First-principles data

orthorhombic CaO4Rh2 (space group Pnma)
functional: r²SCAN
high-frequency dielectric constant: 7.86
lowest zone-centre optical mode frequency: 97 cm-1
frequency of the highest optical mode at the Γ point (LO–TO splitting included): 668 cm-1

NdSb3Te6 (space group P21/m), (10-2) surface
functional: r2SCAN+rVV10
surface energy per unit area: 0.29 J m⁻²